hexagonal BaCuGe (P63/mmc, #194)
functional: r²SCAN
calculated band-gap energy: 0.00 eV